{"compound": "tetragonal ordered ZnTe₀.₂Se₀.₈", "space_group": "I4̄m2, no. 119", "method": "r2SCAN", "average volume per atom [A^3/atom]": 23.8}